Calculations on recoil-free γ-ray resonance absorption by tin-119 in InSnTe₃ in #12 with r2SCAN+rVV10 yield an isomer shift (IS) at the Sn site relative to CaSnO₃ or SnO₂ of 2.55 mm/s, a Sn quadrupole splitting of -0.46 mm/s, a main component V_zz of the EFG tensor at Sn of 5.54 ×10²¹ V/m² and a (V_xx − V_yy)/V_zz at the Sn site of 0.05.

Calculations on Ti₂Co₂Pt₂ZnAl in #115 with DFT-r2SCAN yield a shear modulus of 82.9 GPa, a Young's modulus of elasticity of 217 GPa, a Poisson's ratio of 0.31, a ρ_calc of 10.4 g/cm^3, a bulk modulus under hydrostatic loading of 187 GPa and a Ranganathan–Ostoja-Starzewski anisotropy index of 1.2.

Calculations on FePdTe₄ in #10 with r2SCAN+rVV10 yield an elastic modulus c44 of 34.2 GPa, an elastic modulus c55 of 19.5 GPa, an elastic modulus c66 of 15.3 GPa, an elastic modulus c15 of 0.5 GPa, an elastic modulus c25 of -10.7 GPa and an elastic modulus c35 of 10.1 GPa.

With DFT-r2SCAN, we obtain for Bi₂InS₄F in #12 an effective electron mass along c* of 0.56 m0, a b-axis electron effective mass of 0.81 m0 and an electron mass parallel to the a-axis of 2.8 m0.